Crystal  Symmetry  Method  Band gap Eg including spin-orbit coupling (r2SCAN) [eV]
Br8K4NaRb3  R-3m, no. 166  r2SCAN + spin-orbit coupling  4.78
Cu2GeSe2S  Cmc21  r2SCAN + spin-orbit coupling  0.29
AgBO8S2  P4/ncc, no. 130  r2SCAN + spin-orbit coupling  4.08
C18H10Cl2  P-1  r2SCAN + spin-orbit coupling  1.23
CaI4Sr  P2/m, no. 10  r2SCAN + spin-orbit coupling  3.69
F6HHgRb  P-1, no. 2  r2SCAN + spin-orbit coupling  1.40
Bi2Cs3S6Sc  C2/m, no. 12  r2SCAN + spin-orbit coupling  1.64
AsBr3Tl  C2/m, no. 12  r2SCAN + spin-orbit coupling  2.14
AlIn3O6  R-3, no. 148  r2SCAN + spin-orbit coupling  2.37
K10Si12Sr  I-43m, no. 217  r2SCAN + spin-orbit coupling  1.42
Cs4H2S  I-42d, no. 122  r2SCAN + spin-orbit coupling  3.07
BiF8H2Rb  P-1, no. 2  r2SCAN + spin-orbit coupling  3.69